Calculated properties

1. three-step thermal ALD of Ru on a (10-15)-oriented Ru substrate, dosing Ru(C5H5)2, O<sub>2</sub> and H<sub>2</sub> in that order, doses: 10 Pa for 2 s then 100 Pa for 10 s then 100 Pa for 10 s, with 5 s purges: a mean-field microkinetic model on RPBE//rev-vdW-DF2 (worse than guessing on published processes) (remark: this model missed its lab check; every site acts as a step edge in the model; the precursor already loosens a ligand as it lands; the model has no sink for the precursor's carbon, so any that stays limits growth; self-limited growth) net Ru gain per ALD cycle at a substrate temperature of 200 °C 1.1 atoms/nm²